product complex of the gas-phase ligand exchange Cu(iPr-amd) + Zn(C2H5)2 → Cu(C2H5) + Zn(iPr-amd)(C2H5), singlet; iPr-amd: N,N'-diisopropylacetamidinate by ωB97X-D3(BJ) -> d(Zn–N) for the bond formed by the reaction 2.01 Å, bond order (Mayer) of the Zn–N bond formed on going from reactants to products 0.60
gaseous Zn(NH2)2, name: diamidozinc by ωB97X-D3(BJ) -> distance from central Zn to ligand N 1.812 Å, θ_N-Zn-N 175 degrees